Simulation summary

Calculations on a Ga atom (bonded to 5 O; 3.64 Å from the defect) at an O vacancy (charge 0; the missing O was bonded to 1 In and 2 Zn; nearest metals Zn at 1.4 Å, In at 1.7 Å, Zn at 1.8 Å, In at 3.2 Å and Zn at 3.5 Å) in a-InGaZnO4 (cooling rate 270 K/ps) with DFT-r2SCAN (remark: such values missed their lab check; a learned potential made the glass; the structure isn't a minimum in HSE06) yield a NQCC C_Q for Ga-71 of 26.5 MHz and a η (EFG) of 0.17.